First-principles data

* Ti_Zn with added H near the a-Al₂O₃/a-InGaZn₄O₇ interface, a-InGaZn₄O₇ side of interface 1, d = 2.3 Å: TASK (remark: one site in one model; a metastable level in HSE06; the glass itself may hold the carrier; includes a wider rearrangement of the stack; the same calculation in HSE06 missed its lab check) +3/+2 trap level above the valence band edge of amorphous InGaZn₄O₇ 2.19 eV
* an O vacancy with added N near the interface of amorphous HfO2 on amorphous InGaZn4O7, 1.8 Å into the amorphous InGaZn4O7 from interface 1: TASK (remark: one site in one model; a metastable level in HSE06; the glass itself may hold the carrier; includes a wider rearrangement of the stack; its depth differs with its charge; the same calculation in HSE06 missed its lab check) +2/+1 trap level above the valence band edge of amorphous InGaZn₄O₇ 1.37 eV, +1/0 trap level above the valence band edge of amorphous InGaZn₄O₇ 0.78 eV